First-principles data

compound  case  method  remark  result
clean Cu₂O(111) surface  ordered monolayer of the sulfonic acid C10H5F17O3S (R-SO3H → RSO3* + H*, R = 1H,1H,2H,2H-perfluorodecyl, H* on a surface anion), 1.61 molecules per nm², 1 per cell  r2SCAN+rVV10 on rev-vdW-DF2 geometries  this kind of calculation missed its lab check; such changes were mostly too negative; a non-stoichiometric surface may be more stable; includes a rearrangement of the surface  surface-dipole contribution to the work function change on coating (vacuum-level step, no band bending) 0.19 eV
hydroxylated α-Al₂O₃(0001) slab with 15.3 bridging OH per nm² of surface  ordered monolayer of the silanetriol C12H28O3Si (O-H* + R-Si(OH)3 → O-Si(OH)2R* + H2O, R = dodecyl), 3.41 molecules per nm², 2 per cell  rev-vdW-DF2  this kind of calculation missed its lab check; such changes were mostly too negative; the silanes aren't cross-linked  surface-dipole contribution to the work function change on coating (vacuum-level step, no band bending) 1.31 eV
clean W(110)  ordered monolayer of the sulfonic acid C10H5F17O3S (R-SO3H → RSO3* + ½ H2, R = 1H,1H,2H,2H-perfluorodecyl), 2.83 molecules per nm², 1 per cell  BEEF-vdW on rev-vdW-DF2 geometries  this kind of calculation missed its lab check; such changes were mostly too negative  overlayer-induced change in work function ΔW -1.87 eV
Si(111), with one H on each top Si atom  ordered monolayer of the alkene C20H40 (Si-H* + R-CH=CH2 → Si-CH2CH2R*, R = octadecyl), 5.21 molecules per nm², 2 per cell  BEEF-vdW on rev-vdW-DF2 geometries  this kind of calculation missed its lab check; such changes were mostly too negative  surface-dipole contribution to the work function change on coating (vacuum-level step, no band bending) -0.93 eV
bare Cu(111)  ordered monolayer of the thiol C12H23F3S (R-SH → RS* + ½ H2, R = 12,12,12-trifluorododecyl), 4.55 molecules per nm², 1 per cell  r2SCAN+rVV10 on rev-vdW-DF2 geometries  this kind of calculation missed its lab check; without the metal adatoms that real thiolates bind; such changes were mostly too negative  overlayer-induced change in work function ΔW 0.06 eV
clean Ru(0001)  ordered monolayer of the carboxylic acid C12H24O3 (R-COOH → RCOO* + ½ H2, R = 11-hydroxyundecyl), 5.29 molecules per nm², 1 per cell  r2SCAN+rVV10 on rev-vdW-DF2 geometries  this kind of calculation missed its lab check; such changes were mostly too negative  overlayer-induced change in work function ΔW -2.27 eV
bare monoclinic ZrO2(-111)  ordered monolayer of the amine C4H11N (R-NH2 → RNH2*, R = butyl), 4.51 molecules per nm², 2 per cell  rev-vdW-DF2  this kind of calculation missed its lab check; such changes were mostly too negative  surface-dipole contribution to the work function change on coating (vacuum-level step, no band bending) -2.51 eV
bare wurtzite ZnO(10-10)  ordered monolayer of the thiol C10H5F17S (R-SH → RS* + H*, R = 1H,1H,2H,2H-perfluorodecyl, H* on a surface anion), 1.99 molecules per nm², 1 per cell  r2SCAN+rVV10 on rev-vdW-DF2 geometries  this kind of calculation missed its lab check; such changes were mostly too negative  surface-dipole contribution to the work function change on coating (vacuum-level step, no band bending) -0.26 eV
bare Co(0001)  ordered monolayer of the sulfonic acid C4H10O3S (R-SO3H → RSO3* + ½ H2, R = butyl), 4.76 molecules per nm², 1 per cell  optB88-vdW on rev-vdW-DF2 geometries  this kind of calculation missed its lab check; such changes were mostly too negative; noisy by about 0.05 eV  overlayer-induced change in work function ΔW -0.74 eV
bare Ta(110)  ordered monolayer of the phosphonic acid C10H6F17O3P (R-PO(OH)2 → RPO3H* + ½ H2, R = 1H,1H,2H,2H-perfluorodecyl), 3.72 molecules per nm², 2 per cell  r2SCAN+rVV10 on rev-vdW-DF2 geometries  this kind of calculation missed its lab check; such changes were mostly too negative  overlayer-induced change in work function ΔW -1.86 eV
WO₃(001) (monoclinic, clean surface)  ordered monolayer of the alcohol C12H26O (R-OH → RO* + H*, R = dodecyl, H* on a surface anion), 1.84 molecules per nm², 1 per cell  r2SCAN+rVV10 on rev-vdW-DF2 geometries  this kind of calculation missed its lab check; such changes were mostly too negative; protons moved, so the layer isn't quite the equation's product  surface-dipole contribution to the work function change on coating (vacuum-level step, no band bending) -1.10 eV
bare monoclinic HfO2(001)  ordered monolayer of the alcohol C4H10O (R-OH → RO* + H*, R = butyl, H* on a surface anion), 3.79 molecules per nm², 1 per cell  r2SCAN+rVV10 on rev-vdW-DF2 geometries  this kind of calculation missed its lab check; such changes were mostly too negative  surface-dipole contribution to the work function change on coating (vacuum-level step, no band bending) -1.46 eV
bare GaN(10-10)  ordered monolayer of the thiol C8H18S (R-SH → RS* + H*, R = octyl, H* on a surface anion), 2.43 molecules per nm², 2 per cell  BEEF-vdW on rev-vdW-DF2 geometries  this kind of calculation missed its lab check; such changes were mostly too negative  surface-dipole contribution to the work function change on coating (vacuum-level step, no band bending) -0.64 eV
bare Au(111)  ordered monolayer of the phosphonic acid C8H19O3P (R-PO(OH)2 → RPO3* + H2, R = octyl), 3.92 molecules per nm², 2 per cell  r2SCAN+rVV10 on rev-vdW-DF2 geometries  this kind of calculation missed its lab check; such changes were mostly too negative; without the herringbone reconstruction  overlayer-induced change in work function ΔW 0.29 eV
clean Mo(110)  ordered monolayer of the phosphonic acid C6H6F9O3P (R-PO(OH)2 → RPO3H* + ½ H2, R = 1H,1H,2H,2H-perfluorohexyl), 2.38 molecules per nm², 1 per cell  BEEF-vdW on rev-vdW-DF2 geometries  this kind of calculation missed its lab check; such changes were mostly too negative  overlayer-induced change in work function ΔW 0.10 eV
(0001)-oriented β-Si₃N₄ functionalized with OH (6.0 nm⁻²) and NH (6.0 nm⁻²)  ordered monolayer of the aminosilane C16H37NSi (O-H* + R-SiMe2(NMe2) → O-SiMe2R* + HNMe2, R = dodecyl), 2 molecules per nm², 1 per cell  rev-vdW-DF2  this kind of calculation missed its lab check; such changes were mostly too negative  surface-dipole contribution to the work function change on coating (vacuum-level step, no band bending) -1.13 eV
bare rutile TiO2(110)  ordered monolayer of the phosphonic acid C12H27O3P (R-PO(OH)2 → RPO3H* + H*, R = dodecyl, H* on a surface anion), 2.61 molecules per nm², 1 per cell  r2SCAN+rVV10 on rev-vdW-DF2 geometries  this kind of calculation missed its lab check; sensitive to the slab's thickness; such changes were mostly too negative  surface-dipole contribution to the work function change on coating (vacuum-level step, no band bending) -1.17 eV
α-cristobalite SiO2(101) with 4.9 single silanols per nm²  ordered monolayer of the silanetriol C7H10O3Si (O-H* + R-Si(OH)3 → O-Si(OH)2R* + H2O, R = benzyl), 4.9 molecules per nm², 2 per cell  BEEF-vdW on rev-vdW-DF2 geometries  this kind of calculation missed its lab check; such changes were mostly too negative; the silanes aren't cross-linked  surface-dipole contribution to the work function change on coating (vacuum-level step, no band bending) -0.02 eV